Computed values

Task: estimate the DFT (r2SCAN) result for Ta3NbGe2C2 (space group P3m1).
Answer: ε1 at 633 nm -0.61 and imaginary permittivity ε″ at 633 nm 20

Task: estimate the DFT (r2SCAN) result for AsLa2Pt8 (space group Amm2).
Answer: ε1 at 633 nm -4.7 and imaginary permittivity ε″ at 633 nm 23

Q: What does DFT (r2SCAN) give for BaFGe (space group R-3m)?
A: The ε1 at 633 nm is 12 and the imaginary permittivity ε″ at 633 nm is 7.6.

Task: estimate the DFT (r2SCAN) result for Au5Ca6Zn (space group Immm).
Answer: ε1 at 633 nm -6.2 and imaginary permittivity ε″ at 633 nm 3.6